| Compound | Symmetry | System | Functional | Result | experiment |
|---|---|---|---|---|---|
| Pt3S3Se7Ti2 | P3m1, #156 | P = 3 GPa | HSE06+D3(BJ) | computed energy gap 0.0 eV | - |
| Re7Fe intermetallic | Fm-3m, #225 | - | r²SCAN | DOS near EF (about ±0.2 eV) 0.765 states/eV per atom; spin polarisation of the electronic states near the Fermi level -3.81 %; maximum site-projected spin moment 2.261 Bohr magnetons | - |
| N | Immm | at 1.5 GPa | LAK | E_onset (α = 10 μm⁻¹) 8.517 eV; optical reflectivity at a wavelength of 589 nm 3.556 %; refractive index at a wavelength of 589 nm 1.465; 589 nm extinction coefficient 0.000; refractive index at a wavelength of 193 nm 1.621; 193 nm extinction coefficient 0.000 | N2 (solid) at ambient pressure: refractive index 1.22 (at 488 nm, 60 K) |
| BrCa4ClH6 | C2/m, #12 | -1.5% strain applied along the [010] axis | r²SCAN | directional harmonic mean hole mass ⟨1/mh*⟩⁻¹ 0.273 m0; strain energy per atom 0.825 meV atom⁻¹; stress along the uniaxial loading direction (positive for tension) -1.098 GPa | - |